Calculated properties

| crystal | space group | functional | result | experiment |
|---|---|---|---|---|
| EuIrGe3 | I4mm | r2SCAN | spin moment of Eu 6.75 μB | - |
| europium oxysulfate | C2/c | revPBE | spin moment of Eu 6.07 μB; spin moment of O 0.27 μB | - |
| Eu2ZnGe2OS6 | P-421m | r2SCAN+D3 | spin moment of Eu 6.79 μB | - |
| EuCdGeSe4 | Ama2 | optB88-vdW | spin moment of Eu 6.77 μB | - |
| EuO | Fm-3m | vdW-DF2 | spin moment of Eu 6.63 μB | ordered moment 6.9 μB (rock salt, for Eu) |